First-principles data

Q: What does rev-vdW-DF2 give for the tungsten molybdenum oxide WMoO6 (Pm, no. 6)?
A: The ΔHf is -2.1 eV/atom.

Task: estimate the PET-MAD-S 1.6+D3(BJ) (machine-learned potential) result for Rb2TeAt6 (I4/m, no. 87).
Answer: ΔHf -0.9 eV/atom

Task: estimate the r²SCAN result for the calcium iridium phosphide CaIrP (P213, no. 198).
Answer: ΔHf -1.1 eV/atom

Q: What does GGA-PBEsol give for Pd2Sn2Te5Se3 (P1, no. 1)?
A: The ΔHf is -0.2 eV/atom.

Q: What does r²SCAN give for IrAu8 (I4/mmm)?
A: The ΔHf is 0.2 eV/atom.

Task: estimate the GGA-PBEsol result for the radium palladium oxide Ra2PdO3 (Immm, no. 71).
Answer: ΔHf -1.9 eV/atom

Task: estimate the HSE result for intermetallic CaPdNiAl5 (Imm2, no. 44) (remark: doubtful: it includes the strain energy of another functional's geometry).
Answer: ΔHf -0.6 eV/atom

Task: estimate the r2SCAN+rVV10 result for the platinum nickel germanide Pt5NiGe3 (Amm2, no. 38).
Answer: ΔHf -0.4 eV/atom

Q: What does GGA-PBEsol give for the aluminum molybdenum oxide Al2MoO6 (P42/mnm, no. 136)?
A: The ΔHf is -2.6 eV/atom.

Q: What does r²SCAN give for MoW8Ir3Pt3Al9 (P1, no. 1)?
A: The ΔHf is -0.2 eV/atom.

Q: What does vdW-DF3-opt2 give for Ge2SbAsF10 (P1, no. 1)?
A: The ΔHf is -2.2 eV/atom.

Q: What does GGA-PBEsol give for intermetallic Na2AuSn3 (P63/mmc, no. 194)?
A: The ΔHf is -0.3 eV/atom.

Task: estimate the LDA result for Cd2MgO3 (Cmc21) (remark: doubtful: it includes the strain energy of another functional's geometry).
Answer: ΔHf -1.7 eV/atom

Task: estimate the r2SCAN-L result for the cesium lithium bismuth bromide CsLi2BiBr6 (R-3, no. 148) (remark: doubtful: it includes the strain energy of another functional's geometry).
Answer: ΔHf -1.5 eV/atom

Task: estimate the r2SCAN+D3(BJ) result for a 2D form of Hf4VS8Se2 (Cm, no. 8) (number of layers: 1).
Answer: ΔHf -1.6 eV/atom

Task: estimate the r²SCAN result for La4Pd2Ag5 (P2/m).
Answer: ΔHf -0.4 eV/atom

Q: What does r2SCAN+D3(BJ) give for the copper cadmium gallium sulfide CuCd2GaS4 (I-42m, no. 121) (remark: doubtful: it includes the strain energy of another functional's geometry)?
A: The ΔHf is -0.8 eV/atom.

Q: What does r²SCAN give for AgBi2S3F (P21/m, no. 11)?
A: The ΔHf is -0.8 eV/atom.

Q: What does r2SCAN+rVV10 give for intermetallic NaCaNi4In4 (P-1, no. 2)?
A: The ΔHf is -0.1 eV/atom.

Task: estimate the HSE result for intermetallic Mn2Fe5Co (I4mm, no. 107) (remark: doubtful: it includes the strain energy of another functional's geometry).
Answer: ΔHf 0.3 eV/atom

Task: estimate the r2SCAN+rVV10 result for intermetallic Mo3W3Ir4Ni2 (Imm2, no. 44) (remark: doubtful: it includes the strain energy of another functional's geometry).
Answer: ΔHf 0.0 eV/atom

Q: What does LDA give for HgPbGe4Se4Te2 (Cm) (remark: doubtful: it includes the strain energy of another functional's geometry)?
A: The ΔHf is -0.2 eV/atom.

Q: What does LDA give for Zn6Se4TeS (C222, no. 21) (remark: doubtful: it includes the strain energy of another functional's geometry)?
A: The ΔHf is -0.6 eV/atom.

Task: estimate the r2SCAN+D3(BJ)-ATM result for In6P5As (C2, no. 5).
Answer: ΔHf -0.4 eV/atom

Task: estimate the LDA result for intermetallic VRh2Ga (I4/mmm, no. 139) (remark: doubtful: it includes the strain energy of another functional's geometry).
Answer: ΔHf -0.6 eV/atom

Q: What does r²SCAN give for the hafnium zirconium indium nitride HfZr3In4N8 (I4mm, no. 107)?
A: The ΔHf is -0.9 eV/atom.

Q: What does OFR2 give for ScHf4N4 (I4/m) (remark: doubtful: it includes the strain energy of another functional's geometry)?
A: The ΔHf is -1.8 eV/atom.

Q: What does SCAN give for the indium aluminum nitride InAl2N3 (Cm, no. 8) (remark: doubtful: it includes the strain energy of another functional's geometry)?
A: The ΔHf is -1.1 eV/atom.

Task: estimate the PET-OMat-S (machine-learned potential) result for Ba2Mn2Al5In (I4/mmm).
Answer: ΔHf -0.2 eV/atom

Q: What does LAK give for the cesium potassium palladium hydride CsKPdH6 (F-43m, no. 216)?
A: The ΔHf is -0.3 eV/atom.

Q: What does HSE give for a 2D form of MnGeS4 (C2/m, no. 12) (number of layers: 1) (remark: doubtful: it includes the strain energy of another functional's geometry)?
A: The ΔHf is -0.4 eV/atom.

Task: estimate the r²SCAN result for the niobium chromium carbide Nb2Cr3C2 (C2/m, no. 12).
Answer: ΔHf -0.1 eV/atom